DFT results

Formula; Space group; Method; Result; lab value
Y4N2Se2S; C2/m; r²SCAN; average electron effective mass 0.98 m₀; -
intermetallic AgZn2Al3; Cmc21; r²SCAN; worst-axis ρ0λ 26.1 ×10⁻¹⁶ Ω m²; -
intermetallic CaGa7; C2/m; r²SCAN; "reflectance (λ = 450 nm) 76 %; reflectance (λ = 550 nm) 76 %; reflectance (λ = 633 nm) 74 %; reflectance (λ = 650 nm) 73 %"; -
K2AmTe3O12; R-3m; r²SCAN; "K 3p orbital occupancy per atom 6.0; occupied K 3p band center relative to the valence band maximum -12.98 eV; Am 6d orbital occupancy per atom 1.4; occupied Am 6d band center relative to the valence band maximum -3.81 eV; Am 5f orbital occupancy per atom 5.9; occupied Am 5f band center relative to the valence band maximum -1.07 eV"; -
Ge(SO4)2 (germanium(IV) sulfate); R3; r²SCAN; "E_hull 24 meV atom⁻¹; E_coh 4.32 eV/atom; ρ 3.30 g/cm3"; Ge(SO4)2 (phase not stated): density = 3.92 g/cm³
γ-lithium iron(III) oxide; -; r2SCAN+U; average electron effective mass 7.70 m₀; -
Hf2CP; P63/mmc; r²SCAN; average interband contribution to Im(ε) in the 800–2500 nm range 7.3; -
intermetallic SrPt3Sn2; P6/mmm; r²SCAN; "Pt 5d orbital occupancy per atom 9.1; band center ε_5d − EF of occupied Pt states -3.54 eV; Sn 5s orbital occupancy per atom 1.4; band center ε_5s − EF of occupied Sn states -8.45 eV; Sn 5p orbital occupancy per atom 2.9; band center ε_5p − EF of occupied Sn states -4.15 eV"; -
intermetallic FeCo2Ni3; P21/m; r2SCAN with spin–orbit coupling; "magnetocrystalline anisotropy constant 1.18 MJ/m³; magnetic anisotropy ΔE 0.080 meV per magnetic atom; μ₀H_a 1.9 T; κ (magnetic hardness) 0.77; upper limit of the energy product 491 kJ/m³; spin-only saturation magnetization μ₀M_s 1.57 T"; -
intermetallic Nb2NiGa3; P63/mmc; r²SCAN; "abs(CQ) for Ni 5.16 MHz; highest NQR transition frequency for Ni 2.58 MHz; principal EFG component Vzz at the Ga site -5.71 ×10²¹ V/m²; asymmetry parameter of the electric field gradient at Ga 0.73; abs(CQ) for Ga 23.6 MHz; highest NQR transition frequency for Ga 12.8 MHz"; -
intermetallic YPd9Al2; P4/mmm; r²SCAN; worst-axis ρ0λ 18.3 ×10⁻¹⁶ Ω m²; -
SrAg2Ga2; I4/mmm; r²SCAN; "nearest-neighbour spacing d(Ga–Ga) 2.51 Å; Ag–Ga nearest-neighbor distance 2.65 Å; Sr–Ag nearest-neighbor distance 3.43 Å"; -
Ba3Nb2O7 (barium niobium oxide); Cmmm; r2SCAN+rVV10; "real part of the dielectric constant at a wavelength of 633 nm -0.45; optical dielectric constant (imaginary part, 633 nm) 1.0"; -
intermetallic Sr4Pd3Zn; Pmm2; r²SCAN; "ħω_p 3.20 eV; vF,rms 4.51 ×10⁵ m/s; ρλ 25.6 ×10⁻¹⁶ Ω m²; lowest plasma frequency ωp 2.46 eV; maximum plasma energy ħω_p 3.93 eV; ρλ product along the best axis 18.4 ×10⁻¹⁶ Ω m²"; -
intermetallic Sr3In2Sn3; Cmcm; r²SCAN; "lightness in the CIE L*a*b* color space 79; a* -1; b* coordinate in CIELAB colour space -2; C* 3"; -
Ag3ZrF7; Cm; GW (G0W0 from r2SCAN); calculated energy gap 4.46 eV; -
BaAg2SnTe3S; P1; HSE; "calculated direct band gap 0.78 eV; calculated electronic band gap Eg with SOC included 0.79 eV; calculated spin-orbit-corrected direct band-gap energy 0.79 eV"; -
RbNaTl2I4 (rubidium sodium thallium iodide); P2/m; r2SCAN shifted to the HSE06 gap with spin–orbit coupling; "n (E ∥ b, λ = 589 nm) 2.19; index of refraction at 25° to the a-axis for a wavelength of 589 nm 2.20; index of refraction at 589 nm for light polarized 44° from the c-axis 2.20"; -
ordered Mg0.5Cd0.5S; P4/mmm; r²SCAN; "electron effective mass in the ab plane 0.27 m₀; electron effective mass along c 0.19 m₀"; -
LaNi8P2 (lanthanum nickel phosphide); C2/m; r²SCAN; "Ni–P nearest-neighbor distance 2.14 Å; La–Ni nearest-neighbor distance 3.02 Å"; -
C9H10EuN3O9; P-1; r2SCAN+rVV10; "mean Bader atomic volume of europium 14.5 Å³; mean Bader atomic volume of carbon 8.9 Å³; mean Bader atomic volume of oxygen 16.8 Å³; mean Bader atomic volume of nitrogen 13.5 Å³; mean Bader atomic volume of hydrogen 3.3 Å³"; -
intermetallic Gd5Pb3; P63/mcm; r²SCAN; "Gd 5d orbital occupancy per atom 2.0; band center ε_5d − EF of occupied Gd states -1.50 eV; Gd 4f orbital occupancy per atom 7.0; band center ε_4f − EF of occupied Gd states -5.67 eV; Pb 6s orbital occupancy per atom 1.4; band center ε_6s − EF of occupied Pb states -8.55 eV"; -
Ti4NbC4 (titanium niobium carbide); I4/m; r²SCAN; "Ti 3d orbital occupancy per atom 2.7; band center ε_3d − EF of occupied Ti states -2.85 eV; Nb 4d orbital occupancy per atom 4.0; C 2p orbital occupancy per atom 3.3; band center ε_2p − EF of occupied C states -3.40 eV"; -
Cs2KLuI6 (cesium potassium lutetium iodide); Fm-3m; r2SCAN+rVV10; "electron DOS effective mass 4.0 m₀; 300 K effective density of conduction-band states NC 2e+20 cm^-3; splitting between the lowest and second-lowest conduction bands 0.00 eV; effective mass of holes 1.6 m₀; mdh* 6.0 m₀; valence band effective density of states Nv at 300 K 3.6e+20 cm^-3"; -